Q: What does DFT-PBEsol give for Sc3In2GaN6 in Amm2?
A: The volume per atom is 11.4 Å3/atom.

Task: estimate the DFT (LDA) result for vanadium disulfide in R-3m (+1.6% biaxial strain parallel to (0001)) (remark: doubtful).
Answer: volume per atom 16.5 Å3/atom